Simulation summary

compound, space group, functional, remark, ΔE_mix vs. R3m AgCrSeTe and R3m AgCrSTe [meV/atom]
Ag3Cr3Se2STe3, Cm, HSEsol, doubtful: it includes the strain energy of another functional's geometry, 0.238